DFT results

Cd3PI2Cl [Pm] was studied in r²SCAN+rVV10, where its volume equals 31.6 Å³ per atom.
CaPdZn [Pnma, No. 62] was studied in phonons alone in r²SCAN, at 300 K, where its mean free path of electrons at 300 K in r2SCAN, with any correction for spin-orbit coupling equals 14.1 nm and its phonon-limited resistivity at 300 K equals 11.10 μΩ cm.
Within r²SCAN, for the best-conducting or the mean polarisation, Ho2Al3Si2 [C2/m] (remark: above a zero of ε1 at 0.94 eV that is too damped to count) is found to have an energy of the lowest plasmon for the best-conducting or the mean polarisation of 15.80 eV.
Within Boltzmann equation in r²SCAN+D4, AlSe (aluminum monoselenide) [R3m, No. 160] is found to have a share of the lattice thermal conductivity that is tunnelling between modes at 300 K by the Boltzmann equation in r2SCAN of 0.12 %, a mean lattice thermal conductivity in r2SCAN with dispersion forces at 300 K of 25.1 W/(m K), a mean width of the phonons, as a share of their frequency, at 300 K by the Boltzmann equation in r2SCAN of 0.61 %, a lattice thermal conductivity in its worst direction at 300 K by the Boltzmann equation in r2SCAN of 1.73 W/(m K) and a ratio of the best direction's lattice thermal conductivity to the worst's at 300 K by the Boltzmann equation in r2SCAN of 21.30.